ωB97M-V/SMD//B3LYP-D4 gives intermediate 1 in the scission of the Ge-Si bond of SiGe (cluster model Ge(SiH₃)(OH)F-SiH₃) by the OH⁻ anion in an aqueous medium (3 further explicit waters, etchant at 1 mol/L, associative path; at this point: adduct) a Wiberg index of the scissile Ge–Si bond to the leaving group of 0.94, an IAO net charge q(Ge) of the central atom of 0.87 e and an IAO-derived partial atomic charge on the Si being displaced of 0.42 e.

ωB97M-V/SMD//B3LYP-D4 gives the first transition state in the aqueous cleavage of the Ge-Si bond of GeH2(SiH3)-SiH3 (a cluster model of SiGe) by OH⁻ (1 further explicit water, etchant at 1 mol/L, direct path with no adduct; at this point: Ge-O forms and Ge-Si breaks) a Wiberg index of the scissile Ge–Si bond to the leaving group of 0.48, an IAO net charge q(Ge) of the central atom of 0.47 e, an IAO-derived partial atomic charge on the Si being displaced of -0.09 e and a Wiberg index of the developing Ge···O bond of 0.49.